Compound  Symmetry  Theory  Calculated band gap [eV]
GaAl2Sb3  C2221  DD-r²SCANH+SOC  1.37
Cd5ZnS6  P3m1, #156  B3LYP+SOC  2.42